With PET-OMat-S (machine-learned potential), we obtain for Mg$_2$O$_3$Zn (space group P4/nmm, No. 129) a mean atomic volume of 9.8 Å³/atom.

Calculations on GaPbIO6 (space group P312) with PBEsol yield a minimum optical phonon frequency ω$_{min}$ at the Γ point (imaginary modes negative) of 80.33 cm^-1, an average high-frequency dielectric constant of 4.695 and a direction-averaged n(0) of 2.167.

Calculations on N$_4$RuTiW$_2$ (space group Amm2, No. 38) with HSE06 yield a mean atomic volume of 10.0 Å³/atom.

With EAM (force field), we obtain for AlFe$_2$Zr$_2$ (space group Immm, No. 71) (+3% uniaxial strain along [100], other dimensions held) a minimum optical phonon frequency ω$_{min}$ at the Γ point (imaginary modes negative) of 64.78 cm^-1.

Calculations on MnNi$_5$ (space group Cmmm, No. 65) with r2SCAN+rVV10 yield a total magnetic moment per atom of 1.17 μB per atom.

Calculations on PbSeTeZn (space group Cc, No. 9) with PBEsol yield a mean atomic volume of 28.4 Å³/atom.

With SevenNet-l3i5 (machine-learned potential), we obtain for O$_4$PTa (space group Cm, No. 8) a mean atomic volume of 13.8 Å³/atom.

Calculations on MgTa2C (space group P63/mmc) with PBEsol yield a mean atomic volume of 15.4 Å³/atom.

With PBEsol, we obtain for I$_4$In$_2$KNa (space group P2/m, No. 10) an elastic-constant Debye temperature T$_D$ of 122.0 K.

Calculations on NiSi$_2$Ti (space group P4/nmm, No. 129) with r2SCAN-L yield an E$_{form}$ of -0.51 eV atom⁻¹.

Calculations on β-silver aluminate with PBEsol+D3(BJ) yield an E$_{form}$ of -1.95 eV atom⁻¹.

With r2SCAN, we obtain for V2O (space group P-3m1) (remark: without LO-TO splitting) a highest optical phonon frequency at Γ of 498 cm^-1.